DFT results

Formula  Symmetry  Functional  Isochoric specific heat at 298 K [J/(g K)]
strontium gold oxide (SrAuO2)  C2/m  r2SCAN meta-GGA  0.267
CrSn(PO4)2  P21/m  r²SCAN+U  0.544
KSmTe2  R-3m  r²SCAN+rVV10  0.220
NiGeF6  R-3  r²SCAN+U  0.646
cesium hafnium sulfide (Cs2HfS3)  Cmcm  r²SCAN+rVV10  0.260
Rb3AsO4  Pnma  r2SCAN meta-GGA  0.419
cerium hafnium oxide (CeHf7O16)  P1  r2SCAN meta-GGA  0.279
cadmium beryllium selenide (CdBe2Se3)  Fdd2  r2SCAN meta-GGA  0.353
Cd2(SO4)(OH)2  C2/c  r2SCAN meta-GGA  0.493
potassium sodium gallium oxide (KNa2GaO3)  Pnma  r2SCAN meta-GGA  0.727
saltonseaite (K3NaMnCl6)  -  r²SCAN+U+rVV10  0.645
Ba2SiO2S2  P21/m  r2SCAN meta-GGA  0.363